Computed values

Calculations on a (001) film of CoNi2Al2 (about 7 Å thick (on the ordered crystal's own axes), with Ag for the outermost Ni) with BLYP yield a work function of 4.07 eV.
Calculations on the PdTeSe (0 1 0) surface [P2$_1$/m, #11] (slab thickness = 7.8 Å) with PBEsol yield a work function of 4.74 eV.
Calculations on the (0001) surface of La2Pd6B [P-3m1] (21.2 Å film) with HSE12s yield a work function of 3.80 eV.
With HSE06, we obtain for the (311) surface of NiSi2 [Fm-3m] (14.6 Å film) a work function of 5.00 eV. Experimentally, NiSi2 (Fm-3m) has a work function of 5.03 eV.
With rVV10, we obtain for the CaNbRh$_2$ (1 1 0) surface [P4/mmm, #123] (slab thickness = 8.9 Å) a work function of 3.84 eV.
With WC, we obtain for the Ca$_3$Zn$_2$Ge$_4$ (1 1 0) surface [C2/m, #12] (slab thickness = 11.7 Å) a work function of 2.91 eV.
Calculations on the RuRh$_4$Al$_5$ (1 1 0) surface [P4/mmm, #123] (slab thickness = 8.4 Å) with PBEsol yield a work function of 4.86 eV.
Calculations on the CoCu$_2$Al (11$\bar{2}$0) surface [R3m, #160] (slab thickness = 7.8 Å) with r2SCAN (remark: doubtful) yield a work function of 4.41 eV.
With HISS, we obtain for an atomically thin sheet of WSnS$_4$ [Pmmn, #59] (2-layer slab) a work function of 6.36 eV.
With mBEEF, we obtain for the Sc$_6$Ir$_5$Pt (0 1 0) surface [Cmmm, #65] (slab thickness = 6.6 Å) a work function of 4.33 eV.
With HSE06, we obtain for a (10$\bar{1}$0)-oriented film of Pd$_6$Sn$_2$Si (ca. 12 Å thick, in the ordered crystal's own setting, outermost Pd sites occupied by Ni) a work function of 4.57 eV.
With HSE06, we obtain for a (110)-oriented film of Ta$_4$WMo (thickness ≈ 9 Å, Fe substituted for the outermost W) a work function of 4.55 eV.